Computed values

Q: What does DFT-PBEsol give for a 2D sheet of HfSe₂ (biaxial strain ε_∥ = -0.8%)?
A: The unit-cell edge length a is 3.678 Å and the separation of the outermost nuclei along the surface normal is 3.178 Å.